Calculated properties

A surface O atom (bonded to Si, and to Ga of the adsorbate; 0.6 Å below the adsorbate-free surface's top heavy atom; one of 2 alike) beside the adsorbed product of the step O-H* + (O)2GaEt* → (O)3Ga* + C2H6 (earlier: GaEt3 binds at O-H and loses Et as C2H6, then the grafted group loses Et as C2H6 to another O-H) on amorphous SiO2 surface at a coverage of 4.1 OH per nm² (adsorbed at a surface density of 0.69 × 10¹⁴ per cm²) was studied in r2SCAN+rVV10 (remark: one small patch, and a learned potential made the glass; the surface is metastable, as it has a lower form; the product may have lower forms), where its bond length O-Si equals 1.65 Å and its bond length O-Ga (to the adsorbate) equals 1.79 Å.